Calculated properties

According to PET-OMat-S (machine-learned potential), Sr2Cu3AgTe4 in C222 (remark: doubtful: the cell and its end members may not have kept one structure) has an enthalpy of mixing ΔH_mix from the I4/mmm end members SrAg2Te2 and SrCu2Te2 of 14.74 meV atom⁻¹. According to r2SCAN0, SrCuAgTe2 in I-4m2, #119 (remark: doubtful: it includes the strain energy of another functional's geometry) has an enthalpy of mixing ΔH_mix from the I4/mmm end members SrAg2Te2 and SrCu2Te2 of 32.28 meV atom⁻¹.